First-principles data

Al5As4Sb (I-4) (+2.25% uniaxial strain along [001], other dimensions held) was studied in vdW-DF2, where its hole effective mass (harmonic mean over directions) equals 0.149 m₀, its energy difference ΔE with respect to the unstrained lattice equals 3.346 meV/atom and its uniaxial stress (+ tensile, − compressive) equals 1.892 GPa.

Within DFT (r2SCAN), AlPO4 (P6422) (+1% biaxial strain in the (0001) plane) (remark: doubtful) is found to have a hole effective mass (harmonic mean over directions) of 2.826 m₀.

Within DFT-PBEsol, Al5PSb4 (I-4) (at 4.5 GPa) is found to have a hole effective mass (harmonic mean over directions) of 0.240 m₀.

Within GLLB-SC, bismuth telluride (P-3m1) is found to have a hole effective mass (harmonic mean over directions) of 0.546 m₀. Experimentally, Bi2Te3 (R-3m) has a hole mass of 0.21 m_e (300 K).

Within DFT-PBEsol, LuLiCl₄ (I4₁/a) (biaxial ε∥ = +1.2%, (100) plane) (remark: doubtful) is found to have a hole effective mass (harmonic mean over directions) of 2.143 m₀.

Within TM, AlGa₂B₂N₅ (Imm2) (remark: doubtful) is found to have a hole effective mass (harmonic mean over directions) of 0.805 m₀.

Within MVS, strontium thioaluminate (I422) is found to have a hole effective mass (harmonic mean over directions) of 1.385 m₀.

Within DFT (r2SCAN), Ag₅Se₂Cl (C2/m) is found to have a hole effective mass (harmonic mean over directions) of 0.756 m₀.

C3H5ClN2O (P21/c) was studied in rVV10 (remark: doubtful), where its hole effective mass (harmonic mean over directions) equals 3.544 m₀.

Within MS1, Ag₂MgGeSe₄ (Ama2) is found to have a hole effective mass (harmonic mean over directions) of 0.259 m₀ and a median photon energy of the optical transitions of 4.346 eV.

Within LAK, Lu2AlNbO7 (Cm) (+1.6% biaxial strain in the (001) plane) is found to have a hole effective mass (harmonic mean over directions) of 3.773 m₀, an energy difference ΔE with respect to the unstrained lattice of 4.661 meV/atom and a mean in-plane normal stress in the tension-positive convention of 3.507 GPa.

Within DFT (r2SCAN), sulfur (Cmcm) (at a pressure of 4.5 GPa) (remark: doubtful) is found to have a hole effective mass (harmonic mean over directions) of 0.455 m₀.

Within r2SCAN+D4, zincblende cadmium sulfide (applied [110]–[001] shear of +2.25%) is found to have a hole effective mass (harmonic mean over directions) of 0.384 m₀, an energy difference ΔE with respect to the unstrained lattice of 1.015 meV/atom and a τ of 0.573 GPa. When unstrained CdS (P63mc) is measured, the hole mass is 0.8 m_e (density-of-states).

Within DFT (r2SCAN), HfGeSi₂O₈ (Pm) is found to have a hole effective mass (harmonic mean over directions) of 1.602 m₀.

AgCuC₄N₆ (Amm2) (biaxial ε∥ = +2%, (001) plane) was studied in DFT (r2SCAN) (remark: doubtful), where its hole effective mass (harmonic mean over directions) equals 5.073 m₀.

Within DFT-PBEsol, Sr₂SiGeH₁₂ (R-3m) (+2.4% biaxial (0001) strain at constant perpendicular cell length) (remark: doubtful) is found to have a hole effective mass (harmonic mean over directions) of 0.573 m₀.